| Compound | Space group | Case | Theory | Remark | Result |
|---|---|---|---|---|---|
| gaseous SiHFBr | - | name: bromofluorosilyl radical | ωB97X-D3(BJ) | - | interatomic distance d(Si-H) 1.488 Å; interatomic distance d(Si-F) 1.601 Å; interatomic distance d(Si-Br) 2.204 Å; Br–Si–F angle 109 °; Br–Si–H angle 109 °; F–Si–H angle 107 ° |
| bare (110) face of molybdenum | - | H2 adsorbed on a full inhibitor layer of hexafluoroacetylacetone (enol) (bound by Hhfac → C5HO2F6* + ½ H2; 2.6 per nm²), supercell area of 1.54 nm² | r2SCAN+rVV10 | this method missed its lab check on layers' densities and losses | molecular ΔE$_{ads}$ (negative for binding) -0.49 eV |
| Ta(N(CH3)2)2 adsorbed on Al-terminated Al3Ta(110) | - | - | rev-vdW-DF2 | this method missed its lab check | formation energy (reference phases: Ta(s), CH$_{4}$(g), NH$_{3}$(g), H$_{2}$(g)) 2.71 eV |
| H_i near the a-ZrO$_{2}$/a-Al$_{2}$O$_{3}$ interface | - | depth of 5.8 Å in amorphous ZrO$_{2}$ from interface 2, 1 O neighbor(s) in charge state +1, 2 Zr neighbor(s) in charge state -1, E$_{F}$ = E$_{VBM}$ of a-ZrO$_{2}$, referenced to molecular H$_{2}$ | r²SCAN | one site in one model; not checked against measurements | E^f (q = +1) -2.77 eV; E^f (q = -1) 3.52 eV |
| the reaction Ru(Me-amd)2(CO)* → Ru(Me-amd)2* + CO* on Ru/Si-terminated CsCl-type RuSi(110) | - | Me-amd: N,N'-dimethylacetamidinate | rev-vdW-DF2 | this method missed its lab check | forward barrier E$_{a}$,fwd, referenced to the adsorbed reactant 1.20 eV |
| α-quartz silica | P3$_{2}$21 | (N$_\text{O}$–N$_\text{O}$) defect complex, charge -1, spin 1/2, about C1 symmetry, nucleus: Si with 1 N at 1.63 Å and 3 O at 1.64 to 1.65 Å, 3.56 Å from the atom with the most spin | DD-PBE0 on HSE06 geometries | HSE06, which gave the structure, may spread the hole too far | N↑ − N↓ in the atom's Voronoi cell 0.004 electrons |
| rhodium aluminide (RhAl) | Pm-3m | freestanding NW (wire axis ∥ [111], D = 0.57 nm), 10-atom Al$_{5}$Rh$_{5}$ repeat unit | RPBE on rescaled r2SCAN geometries | - | electronic DOS per atom at the Fermi energy (smearing applied, Fermi energy in the bandgap) 0.462 states/(eV atom) |
| the gas-phase dissociative electron attachment e⁻ + SnCl2(PMe3) → SnCl(PMe3)⁻ (as loosely held pieces) + Cl | - | - | r2SCAN-D4//ωB97X-D3(BJ) | not checked against measurements; a ground state's spin is unsure | thermodynamic threshold energy at 0 K 3.38 eV |
| La-substituted wurtzite AlN (4.17% cation-site substitution) | - | 0 GPa, Al$_{46}$La$_{2}$N$_{48}$ quasirandom supercell, single configuration | HSE | - | κ$_{⊥}$ (static, perpendicular to c, fixed strain) 8.53; ε$_{zz}$ (static, z ∥ c) at constant strain 10.21 |
| Zn-site-doped ZnO (P63mc, [Ge]/([Ge]+[Zn]) = 6.25%, N_Ge = 2.6×10²¹ cm⁻³) | - | neutral dopants on a regular lattice, r2SCAN cell of the dopant-free crystal, SOC off | HSE06 on r2SCAN geometries | not checked against measurements | CB velocity ratio (doped/undoped, corrected for zone folding, at the E$_{F}$ expected for 1 e⁻ per dopant) 0.85; conduction-band unfolding weight at the nominal Fermi energy for one electron per impurity 63 %; relative Ge weight in conduction-band states at the one-electron-per-dopant filling level 9.1 %; projected weight of the undoped conduction band on the atom to be replaced, at the level one electron per dopant would reach 2.7 % |
| cobalt (Co) | Fm-3m | unsupported 0.2-nm-thick nanosheet with (111) faces, made, thickness of 1 atomic plane | GGA-PBEsol | not checked against measurements | per-atom excess energy E$_{exc}$ vs. bulk (0 K) 1.727 eV per atom; excess energy normalized by the nominal surface area at 0 K 2.67 J/m^2 |
| isolated neutral Na–Te atom pair | - | pair energy minus the sum of the isolated-atom energies, lowest state found | scalar-relativistic PBE0 | not checked against measurements | pair potential V(r) at r = 0.25 Å 6285.8 eV; pair potential V(r) at r = 0.3 Å 4171.4 eV; pair potential V(r) at r = 0.35 Å 2911.7 eV; pair potential V(r) at r = 0.45 Å 1494.3 eV; pair potential V(r) at r = 0.5 Å 1100.6 eV; pair potential V(r) at r = 0.6 Å 637.2 eV |
| gaseous WO(OH)2 | - | name: dihydroxooxotungsten | ωB97M-V//ωB97X-D3(BJ) | - | W 5d weight in the excess-electron MO of the relaxed anion 83 %; W 6s weight in the excess-electron MO of the relaxed anion 7 %; O 2p weight in the excess-electron MO of the relaxed anion 5 %; r$_{rms}$ of the extra electron's orbital in the relaxed anion 1.4 Å |
| Sc-substituted wurtzite GaN (8.33% cation-site substitution) | - | (0001) growth plane, 0% biaxial strain, disorder represented by a single quasi-random Ga$_{44}$Sc$_{4}$N$_{48}$ supercell | r2SCAN+rVV10 | not checked against measurements | k_t² 2.7 % |
| tungsten (W) | Im-3m | solute Ru atoms | r²SCAN | this method missed its lab check on differences between solutes | equilibrium vacancy-mechanism diffusion activation energy Q, measured from its lowest-energy site 4.88 eV |
| one W atom on free-standing monolayer 1H-MoSe2 with O in place of one Se of the upper face | - | - | RPBE on r2SCAN+rVV10 geometries | not checked against measurements; the top is a crossing of two electronic states; a lower state that displaces an atom of the sheet isn't counted | E$_{b}$ for penetration through the sheet, from the most stable site 2.51 eV |